Calculated properties

compound & functional & remark & energy difference E(surface bonds broken) − E(lowest intact form) [eV] \\
\hline
5-atom Re nanocluster on the (101) face of α-cristobalite SiO₂ carrying 2.4 Me3SiO groups/nm² and 2.4 OH groups/nm² & r2SCAN+rVV10 & this method missed its lab check; reactions weren't searched for, so a lower one may exist & -3.49 \\
Mn_6/C54-TiSi₂(001) (bare) & r2SCAN+rVV10 & the thin slab distorts; the surface is metastable, as it has a lower form; this method missed its lab check; reactions weren't searched for, so a lower one may exist & -2.25 \\